Calculated properties

Formula & Space group & Case & Theory & Remark & Result \\
\hline
ScAlBi2O6 & Cm & - & rev-vdW-DF2 & doubtful: it includes the strain energy of another functional's geometry & ΔH_mix relative to ScBiO3 (C2/m) and AlBiO3 (C2/m) 19.82 meV atom⁻¹ \\
Ca2In2S5 & #164 & +0.8% biaxial strain in the (0001) plane & Hartree-Fock & - & calculated band gap E_g 8.02 eV \\
Ir2Cu2Ag & #12 & - & HSE & - & lowest Γ-point phonon frequency excluding acoustic modes (imaginary reported as negative) 47.16 cm^-1 \\
In2Ga2AlSb5 & I-4m2 & - & r²SCAN & - & D_calc 5.305 g cm⁻³; average nearest-neighbor distance 2.709 Å; lattice parameter along the a axis 4.462 Å; c-axis lattice parameter 31.59 Å; average distance from the Sb site to its 4 nearest neighbors 2.735 Å \\